DFT results

| compound | space group | functional | result |
|---|---|---|---|
| LaAc2NpO8 | P2/m, monoclinic | r2SCAN meta-GGA | a-axis electron effective mass 1.6 m_e |
| K2As3 | Fmmm, orthorhombic | r2SCAN+rVV10 | a-axis electron effective mass 0.75 m_e; m_e*[001] 0.94 m_e; electron m* (∥ b) 4.3 m_e |
| Am4OBr6 | P6_3mc, hexagonal | r2SCAN+rVV10 | m_e* in the ab plane 0.29 m_e; m_e*[001] 0.26 m_e |
| Y3Ag4InS8 | R-3m, rhombohedral | r2SCAN+rVV10 | m_e* in the ab plane 0.21 m_e; m_e*[001] 0.34 m_e |
| KSnAsS5 | Pbam | r2SCAN+rVV10 | m_e*[001] 1.2 m_e; a-axis electron effective mass 2.2 m_e; electron m* (∥ b) 5.3 m_e |
| RbMgAsCl6 | P312 | r2SCAN+rVV10 | m_e* in the ab plane 2.1 m_e; m_e*[001] 1.6 m_e |
| Na2CdIrCl8 | P2/m, monoclinic | r2SCAN+rVV10 | effective mass m_n* for electrons 6° away from [10−1] 25 m_e |
| ZnMn2(PO4)2·H2O | P2_1/c, monoclinic | r2SCAN+U | effective electron mass at 6° to the c direction 0.46 m_e; electron m* (∥ b) 0.49 m_e; m_n* at 6° to the bc-plane normal 0.52 m_e |
| SmBr2F | R3m, rhombohedral | r2SCAN+rVV10 | m_e* in the ab plane 0.67 m_e; m_e*[001] 3.5 m_e |
| MnP2O7 | P6_3/m, hexagonal | r2SCAN+U | m_e* in the ab plane 11 m_e; m_e*[001] 2.3 m_e |
| BiRuSe | P2_1/c, monoclinic | r2SCAN meta-GGA | electron m* (∥ b) 0.30 m_e; effective mass m_n* for electrons 8° away from [10−1] 0.49 m_e; effective mass m_n* for electrons 8° away from [101] 1.4 m_e |
| Ce2OS2 | Pnma, orthorhombic | r2SCAN meta-GGA | m_e*[001] 0.99 m_e; electron m* (∥ b) 1.0 m_e; a-axis electron effective mass 2.4 m_e |
| perovskite samarium chromite | - | r2SCAN+U | m_e*[001] 1.2 m_e; a-axis electron effective mass 1.2 m_e; electron m* (∥ b) 1.2 m_e |
| Sr4V2O9 | P-3c1, trigonal | r2SCAN meta-GGA | m_e* in the ab plane 24 m_e; m_e*[001] 8.0 m_e |
| NaMnTiS3 | P-1 | r2SCAN meta-GGA | electron m* (∥ b) 0.45 m_e; effective mass m_n* for electrons 9° away from [10−1] 9.8 m_e; effective mass m_n* for electrons 26° away from [1−11] 10 m_e |
| NaVI4 | P-1 | r2SCAN+U+rVV10 | effective mass m_n* for electrons 19° away from [1−10] 2.3 m_e; effective mass m_n* for electrons 2° away from [11−1] 5.9 m_e; effective mass m_n* for electrons 20° away from [111] 8.2 m_e |
| Na2Ag3OsO6 | C2/m, monoclinic | r2SCAN meta-GGA | m_e* (⊥ ab) 0.49 m_e; a-axis electron effective mass 1.4 m_e; electron m* (∥ b) 5.2 m_e |
| FrAuNpTe3 | Cmcm, orthorhombic | r2SCAN+rVV10 | a-axis electron effective mass 2.7 m_e; m_e*[001] 5.3 m_e; electron m* (∥ b) 13 m_e |
| MgMn2(PO4)2 | C2/c | r2SCAN+U | electron effective mass m_e* at 5° from the (001) normal 0.53 m_e; effective mass of electrons in the plane perpendicular to that direction 0.52 m_e |
| Tl3P11 | Cm, monoclinic | r2SCAN+rVV10 | m_n* at 27° to the bc-plane normal 0.29 m_e; effective mass m_n* for electrons 12° away from [10−1] 1.2 m_e; electron m* (∥ b) 1.4 m_e |
| TlScP2Se7 | C2, monoclinic | r2SCAN+rVV10 | effective mass of electrons normal to the (100) plane 0.32 m_e; electron m* (∥ b) 0.47 m_e; m_e*[001] 3.6 m_e |
| SrCaLaSbO6 | P-1, triclinic | r2SCAN meta-GGA | electron effective mass m_e* at 10° from the (001) normal 0.66 m_e; electron effective mass at 12° from the b axis 0.83 m_e; m_n* at 6° to the bc-plane normal 0.91 m_e |
| CsNaAgF6 | C2, monoclinic | r2SCAN meta-GGA | effective mass m_n* for electrons 2° away from [101] 10 m_e |
| Ca3SbTe | Cmce | r2SCAN+rVV10 | m_e*[001] 0.48 m_e; electron m* (∥ b) 0.70 m_e; a-axis electron effective mass 1.0 m_e |
| PbMo2O5(SeO3)2 | P-1, triclinic | r2SCAN+rVV10 | electron effective mass at 11° from the b axis 2.5 m_e; effective electron mass at 12° to the c direction 9.4 m_e; m_n* at 12° to the bc-plane normal 40 m_e |
| Cs2Sr2IrO6 | C2/m, monoclinic | r2SCAN meta-GGA | a-axis electron effective mass 2.6 m_e |
| K2PdBr5 | I4mm, tetragonal | r2SCAN+rVV10 | m_e* in the ab plane 0.53 m_e; m_e*[001] 4.0 m_e |
| NaTl2GdF6 | I4/m, tetragonal | r2SCAN meta-GGA | m_e* in the ab plane 0.43 m_e; m_e*[001] 0.83 m_e |
| CaMnP2O7 | P21/c | r2SCAN+U | effective mass m_n* for electrons 13° away from [101] 0.48 m_e; electron m* (∥ b) 0.53 m_e; m_e* along [10−1] 0.56 m_e |
| La2AlCrS6 | P21/c | r2SCAN meta-GGA | effective mass m_n* for electrons 22° away from [101] 0.88 m_e; electron m* (∥ b) 0.92 m_e; effective mass m_n* for electrons 14° away from [10−1] 2.3 m_e |
| O3-lithium iron(III) oxide | - | r2SCAN+U | m_e* in the ab plane 1.4 m_e |
| Li3DyP2 | P-3m1, trigonal | r2SCAN meta-GGA | m_e* in the ab plane 0.30 m_e; m_e*[001] 0.45 m_e |